First-principles data

Formula, System, Functional, Mean static k value at fixed strain, "Static dielectric constant for E ∥ a (long axis), clamped cell", "ε22(0), electronic plus ionic, at fixed strain", Static relative permittivity εr along the polar c-axis at constant strain
polar o-ZrO2 co-doped on the cation sublattice with Gd (3.12%) and Ta (3.12%), "zero external stress, random alloy modelled by one Zr30GdTaO64 SQS", r2SCAN, 26.2, 22.1, 28.6, 28.1